First-principles data

r2SCAN meta-GGA gives H|Ge6|CN at +1.5% strain with 8×10¹² electrons per cm² an energy-gap Stark shift of -104 meV.

Our DFT code (LDA, rigid bands) gives H|Ge1Si1|H at −2.5% strain with 6×10¹² holes per cm² an energy-gap Stark shift of 53 meV.

r2SCAN meta-GGA gives Br|Ge4|Cl at −0.7% strain with 8.5×10¹² holes per cm² an energy-gap Stark shift of -29 meV and an applied gate voltage of -1.55 V.

VASP (PBE, rigid bands) predicts that H|Si2|H with 14×10¹² holes per cm² has an energy-gap Stark shift of -6 meV and a capacitive equivalent thickness of 1.70 nm.